First-principles data

compound; space group; case; functional; remark; result; measured
Ag₂ZnSiSe₂Te₂; C2, No. 5; -; PET-OMAD-S+D3(BJ) (machine-learned potential); -; K0 55 GPa; -
Ta₅W₃ intermetallic; R32, No. 155; uniaxial strain ∥ [0001]: -1%; r2SCAN meta-GGA; -; density of states within about 0.2 eV of the Fermi energy 0.958 states/eV per atom; -
Sn₂As₃O₁₀; Cm, No. 8; -; DFT-LDA; doubtful: it includes the strain energy of another functional's geometry; heat of formation -1.3 eV/atom; -
HfZr2PtAu2Al3; Amm2; -; optB88-vdW; -; density of states within about 0.2 eV of the Fermi energy 0.391 states/eV per atom; -
WSSe; P3m1, No. 156; (0001)-plane biaxial strain: -0.75%; GFN1-xTB (tight binding); doubtful: it relaxed to a cell whose proportions differ from the given one's by over 8%; "hole effective mass (harmonic mean over directions) 1.279 mₑ; total energy per atom referenced to zero strain 1.385 meV atom⁻¹; avg. in-plane stress (+ = tension) -1.702 GPa"; -
Cd₅Pb₃S₇Te; Cm, No. 8; -; MACE-MPA-0 (machine-learned potential); -; K0 21 GPa; -
GeBi₂Te₄; R3̄m, No. 166; (101̄0)-plane biaxial strain: -1%; DFT-LDA; -; computed Eg 0.5 eV; unstrained GeBi2Te4 (R-3m): band gap = 0.2 eV (0 K)
Ag3BiSe4; Amm2; -; r2SCAN meta-GGA; -; volume per atom 26 Å^3/atom; -